compound & symmetry & functional & surface energy per unit area [J m⁻²] \\
\hline
(110)-oriented tetragonal Tl2PdBr4 surface & P4/mmm, tetragonal & r²SCAN+rVV10 & 0.26 \\